DFT results

Compound & Case & Method & Remark & Arrhenius activation energy of the reaction from the adsorbed state (250 °C) [eV] & Log10 of the rate constant of the reaction from the adsorbed state in s⁻¹ (250 °C) & Log10 of the reaction probability per collision (250 °C) \\
\hline
hydroxylated monoclinic HfO₂(-111) surface with 2.3 terminal and 2.3 bridging OH groups per nm² & reaction O-[C3H9Si]* + Hf(NMe2)4 → O-Hf(NMe2)3* + [C3H9Si]NMe2 (Hf(NMe2)4 = tetrakis(dimethylamido)hafnium) at a full inhibitor layer of (dimethylamino)trimethylsilane (bound by SiMe3(NMe2) + H* → SiC3H9* + C2H7N; 3.1 per nm²), cell footprint 1.31 nm², gas pressure set to 10 Pa & transition-state theory on optB88-vdW//r²SCAN+rVV10 & not checked against measurements; from a constrained structure, not a true saddle; with estimated vibrations & 3.64 & -28.5 & -40.1 \\